| Formula | Space group | Case | experiment | Method | Remark | Result |
|---|---|---|---|---|---|---|
| CsAs2Te4 | P-1, no. 2 | - | - | an independent-particle absorption spectrum (r²SCAN+rVV10, shifted to HSE06's gap) | - | computed height of the onset of absorption above the band gap 0.09 eV; birefringence at 589 nm 0.892; refractive index at 589 nm 4.01 |
| InAlSb2 | P-4m2, no. 115 | - | - | an independent-particle absorption spectrum (r²SCAN+rVV10, shifted to HSE06's gap) | - | computed height of the onset of absorption above the band gap 0.10 eV |
| Mn3Nb6O11 | P-3m1, no. 164 | gap: HSE06, wavelength: 589, thickness: 500 | - | an independent-particle absorption spectrum (r²SCAN+U, shifted to HSE06's gap) | - | computed height of the onset of absorption above the band gap 0.39 eV; refractive index at 589 nm 3.11; birefringence at 589 nm 0.167 |
| PbBi2Nb2O9 | Cmc21, no. 36 | gap: HSE06, wavelength: 248, thickness: 500 | - | an independent-particle absorption spectrum (r²SCAN, shifted to HSE06's gap) | - | computed height of the onset of absorption above the band gap 0.68 eV; refractive index at 248 nm 3.29; birefringence at 248 nm 0.094 |
| RbPbIO6 | P6322, no. 182 | gap: own, wavelength: 589, thickness: 500 | - | DFT (r2SCAN) | - | computed height of the onset of absorption above the band gap 0.86 eV; computed Kane energy of the transition across the least direct gap 0.02 eV; refractive index at 589 nm 1.86; birefringence at 589 nm 0.122 |
| CuAlSnS4 | Imma | gap: HSE06, wavelength: 589, thickness: 500 | - | an independent-particle absorption spectrum (r²SCAN, shifted to HSE06's gap) | - | computed height of the onset of absorption above the band gap 0.10 eV; refractive index at 589 nm 3.02; birefringence at 589 nm 0.091 |
| Bi2(SO4)3 | C2/c, no. 15 | - | - | an independent-particle absorption spectrum (r²SCAN, shifted to HSE06's gap) | - | computed height of the onset of absorption above the band gap 0.05 eV; birefringence at 589 nm 0.059; refractive index at 589 nm 1.77 |
| ZnAl2Se4 | I-4, no. 82 | - | - | an independent-particle absorption spectrum (r²SCAN+rVV10, shifted to G0W0's gap) | - | computed height of the onset of absorption above the band gap 0.02 eV |
| chalcostibite CuSbS2 | - | gap: HSE06, wavelength: 589, thickness: 500 | - | an independent-particle absorption spectrum (r²SCAN+rVV10, shifted to HSE06's gap) | - | computed height of the onset of absorption above the band gap 0.11 eV; refractive index at 589 nm 4.05; birefringence at 589 nm 0.211 |
| chalcopyrite MgSiP2 | I-42d, no. 122 | - | - | an independent-particle absorption spectrum (r²SCAN+rVV10, shifted to HSE06's gap) | - | computed height of the onset of absorption above the band gap 0.89 eV; birefringence at 589 nm 0.044; refractive index at 589 nm 3.01 |
| stannite Cu2ZnGeS4 | I-42m, no. 121 | - | Cu2ZnGeS4 (phase not stated): refractive index 2.65 (at 886 nm, at photon energy 1.4 eV) | an independent-particle absorption spectrum (r²SCAN, shifted to HSE06's gap) | - | computed height of the onset of absorption above the band gap 0.04 eV; birefringence at 589 nm 0.345; refractive index at 589 nm 2.93 |
| La2Hf2O5S2 | I4/mmm, no. 139 | - | - | an independent-particle absorption spectrum (r²SCAN, shifted to HSE06's gap) | - | computed height of the onset of absorption above the band gap 0.70 eV; birefringence at 589 nm 0.022; refractive index at 589 nm 2.25 |
| BeZnSi2P4 | I-4 | - | - | an independent-particle absorption spectrum (r²SCAN+rVV10, shifted to HSE06's gap) | - | computed height of the onset of absorption above the band gap 0.99 eV; birefringence at 589 nm 0.030; refractive index at 589 nm 3.23 |
| Sr2TmNbO6 | Imm2, no. 44 | gap: G0W0, wavelength: 193, thickness: 500 | - | an independent-particle absorption spectrum (r²SCAN, shifted to G0W0's gap) | 4f levels left out | computed height of the onset of absorption above the band gap 0.34 eV; refractive index at 193 nm 2.82; birefringence at 193 nm 0.110 |
| Ba2ZnGe2O7 | P-421m | gap: HSE06, wavelength: 589, thickness: 500 | refractive index 1.752 (at 589 nm, middle principal value) | an independent-particle absorption spectrum (r²SCAN, shifted to HSE06's gap) | - | computed height of the onset of absorption above the band gap 0.16 eV; refractive index at 589 nm 1.76; birefringence at 589 nm 0.029 |
| orthorhombic perovskite ZnGeO3 | - | - | - | an independent-particle absorption spectrum (r²SCAN, shifted to HSE06's gap) | - | computed height of the onset of absorption above the band gap 0.64 eV; birefringence at 589 nm 0.009; refractive index at 589 nm 2.01 |
| Mg2ZnS3 | Cc, no. 9 | - | - | an independent-particle absorption spectrum (r²SCAN+rVV10, shifted to G0W0's gap) | - | computed height of the onset of absorption above the band gap 0.02 eV |
| InAlS3 | P61 | - | - | an independent-particle absorption spectrum (r²SCAN+rVV10, shifted to HSE06's gap) | - | computed height of the onset of absorption above the band gap 0.16 eV; birefringence at 589 nm 0.003; refractive index at 589 nm 2.40 |
| YHfF7 | P21, no. 4 | gap: own, wavelength: 589, thickness: 500 | - | DFT (r2SCAN) | - | computed height of the onset of absorption above the band gap 0.38 eV; computed Kane energy of the transition across the least direct gap 0.00 eV; refractive index at 589 nm 1.45; birefringence at 589 nm 0.012 |
| Na5AsSe4Br2 | Amm2, no. 38 | - | - | an independent-particle absorption spectrum (r²SCAN, shifted to HSE06's gap) | - | computed height of the onset of absorption above the band gap 0.58 eV; birefringence at 589 nm 0.091; refractive index at 589 nm 2.10 |
| Zn2AuF5 | Cmcm, no. 63 | gap: own, wavelength: 589, thickness: 500 | - | DFT (r2SCAN) | - | computed height of the onset of absorption above the band gap 1.14 eV; computed Kane energy of the transition across the least direct gap 0.00 eV; refractive index at 589 nm 1.65; birefringence at 589 nm 0.007 |
| Ti2VO5 | C2/c, no. 15 | gap: HSE06, wavelength: 589, thickness: 30 | - | an independent-particle absorption spectrum (r²SCAN+U, shifted to HSE06's gap) | - | computed height of the onset of absorption above the band gap 0.11 eV; refractive index at 589 nm 2.23; birefringence at 589 nm 0.707 |
| K2AgRhI6 | P-3m1 | - | - | an independent-particle absorption spectrum (r²SCAN+rVV10, shifted to HSE06's gap) | - | computed height of the onset of absorption above the band gap 0.18 eV; birefringence at 589 nm 0.117; refractive index at 589 nm 2.53 |